First-principles data

We ran TASK on Ti on Hf's site near the interface of monoclinic HfO2(001) on amorphous SiO2 (0.8 Å into the monoclinic HfO2 from interface 2, at a site bonded to 7 O) (remark: one site in one model; the same calculation in HSE06 missed its lab check) and found that its CTL (0/-1) relative to the m-HfO2 VBM is 4.43 eV.